Crystal	Theory	net change in energy since the start [eV]
Si: silicon with 1 C, 1 F and 1 H added, and 3 Si removed, in charge state −1, structure c8541a	PBEsol	-0.64